{"compound": "orthorhombic PbCl₂", "system": "+2.25% shear strain between [010] and [100]", "method": "rev-vdW-DF2", "calculated E_gap [eV]": 3.8, "lab value": "unstrained PbCl2 (orthorhombic, Pnma): band gap 4.86 eV (5 K, from n=1 and n=2 excitons, assumed hydrogenic, exciton series)"}
{"compound": "HfRh₆Ga", "space_group": "P4/mmm", "method": "r2SCAN meta-GGA", "calculated E_gap [eV]": 0.0}
{"compound": "FeVP₂O₈F₂", "space_group": "P1̄", "method": "HSE06 hybrid DFT", "calculated E_gap [eV]": 2.4}
{"compound": "Pb₂Sn₂SeS₃", "space_group": "Cmmm", "system": "+0.5% uniaxial strain along [001]", "method": "optB88-vdW", "calculated E_gap [eV]": 0.0}
{"compound": "YScTi₂V₂Ir₄", "space_group": "C222", "system": "-3% biaxial strain in the (001) plane", "method": "r²SCAN+SOC", "calculated E_gap [eV]": 0.0}
{"compound": "Sr₃CdO₄", "space_group": "Pm3̄m", "method": "optB88-vdW", "calculated E_gap [eV]": 0.6}
{"compound": "Pb3SnSe3Te", "space_group": "Amm2", "method": "CAM-B3LYP", "remark": "doubtful: the run may have ended in a false, metastable or unconverged electronic or spin state", "calculated E_gap [eV]": 0.6}
{"compound": "Rb₂PbSe₂", "space_group": "Ibam", "method": "DFT (PBEsol)", "calculated E_gap [eV]": 1.4}
{"compound": "GeSi₇C₂", "space_group": "Imm2", "system": "at 3 GPa", "method": "HSE06 hybrid DFT", "calculated E_gap [eV]": 0.0}
{"compound": "PtCu3Al4", "space_group": "P4/mmm", "method": "r2SCAN meta-GGA", "calculated E_gap [eV]": 0.0}
{"compound": "Sc5InTe4", "space_group": "I4/m", "system": "at 0.5 GPa", "method": "BEEF-vdW", "calculated E_gap [eV]": 0.0}
{"compound": "K₂InBiI₆", "space_group": "R3", "method": "r2SCAN meta-GGA", "calculated E_gap [eV]": 1.4}
{"compound": "La₃LuTe₂SeS", "space_group": "Pm", "method": "HSE06 hybrid DFT", "calculated E_gap [eV]": 0.0}
{"compound": "Si₂H₂Cl₄", "space_group": "P2₁/c", "method": "rVV10", "calculated E_gap [eV]": 4.4}
{"compound": "BaIrGeO₆", "space_group": "P312", "system": "+1% biaxial strain in the (0001) plane", "method": "rSCAN", "calculated E_gap [eV]": 0.0}
{"compound": "Li₃CuCl₄", "space_group": "R3m", "method": "DFT (PBEsol)", "calculated E_gap [eV]": 1.8}
{"compound": "Co8Ni", "space_group": "I4/mmm", "method": "HSE12s", "remark": "doubtful: it relaxed to a cell whose proportions differ from the given one's by over 8%", "calculated E_gap [eV]": 0.0}
{"compound": "Ta₃ReS₈", "space_group": "P6̄m2", "method": "DFT-LDA", "calculated E_gap [eV]": 0.0}
{"compound": "Ag₅HCl₄", "space_group": "I4/mmm", "system": "on the lattice of Na5HCl4", "method": "GW (G₀W₀@r²SCAN)", "calculated E_gap [eV]": 1.7}
{"compound": "MgHg₂Zn₂Se₅", "space_group": "R3m", "method": "HSE06 hybrid DFT", "calculated E_gap [eV]": 0.9}
{"compound": "PtPdCuGa", "space_group": "P4mm", "method": "DFT-LDA", "calculated E_gap [eV]": 0.0}
{"compound": "Co₃Ga", "space_group": "Cmcm", "system": "no spin", "method": "HISS", "calculated E_gap [eV]": 0.0}
{"compound": "HfTiSnS₆", "space_group": "R3̄", "system": "R-3 order with 100% unlike pairs", "method": "HSE06+D3", "calculated E_gap [eV]": 1.3}
{"compound": "Zr4Mo2C3", "space_group": "P3m1", "method": "DFT (PBEsol)", "calculated E_gap [eV]": 0.0}